cupric oxide (101) surface (No. 131), 7.7 Å film | DFT-PBE | mean distance to the nearest neighbour 1.880 Å | distance between the film's outermost nuclei 6.203 Å | shortest distance between two atoms 1.843 Å
RbK5Cl6 (C2/m), (010) surface, 13.4 Å film | DFT-PBEsol | mean distance to the nearest neighbour 3.068 Å | distance between the film's outermost nuclei 11.14 Å | shortest distance between two atoms 3.038 Å
trigonal tellurium (0001) surface, 5.9 Å film | DFT-PBE (remark: doubtful) | mean distance to the nearest neighbour 3.090 Å | shortest distance between two atoms 3.090 Å
Al2Si2Sr (11-20) surface (No. 164), 6.3 Å film | DFT-PBE | mean distance to the nearest neighbour 2.623 Å | distance between the film's outermost nuclei 4.530 Å | shortest distance between two atoms 2.458 Å
SnPb3Te2Se2, sheet | DFT-PBE | mean distance to the nearest neighbour 2.900 Å | height between the outermost atoms 3.123 Å | lattice constant a 4.546 Å | lattice constant b 9.014 Å | mean distance from Te to its 3 nearest neighbours 3.121 Å
CdNa2Pb (110) surface (No. 216), 5.3 Å film | DFT-PBE | mean distance to the nearest neighbour 3.108 Å | distance between the film's outermost nuclei 3.329 Å | shortest distance between two atoms 2.999 Å
Ge2PdPt (010) surface (No. 31), 11.6 Å film | DFT-PBE | mean distance to the nearest neighbour 2.519 Å | distance between the film's outermost nuclei 10.73 Å | shortest distance between two atoms 2.494 Å
CrMn2Se3 (100) surface (No. 71), 7.4 Å film | DFT-PBEsol | mean distance to the nearest neighbour 2.532 Å | distance between the film's outermost nuclei 5.757 Å | shortest distance between two atoms 2.520 Å